Calculated properties

Task: estimate the r2SCAN result for C [Fd-3m] ([111] compression with full transverse and shear relaxation).
Answer: distance between the C-C neighbours that the load stretches most (at 10% compressive strain) 1.525 Å, distance between the C-C neighbours that the load stretches most (at 12% compressive strain) 1.523 Å, distance between the C-C neighbours that the load stretches most (at 14% compressive strain) 1.521 Å, distance between the C-C neighbours that the load stretches most (at 16% compressive strain) 1.520 Å, distance between the C-C neighbours that the load stretches most (at 18% compressive strain) 1.520 Å and distance between the C-C neighbours that the load stretches most (at 20% compressive strain) 1.522 Å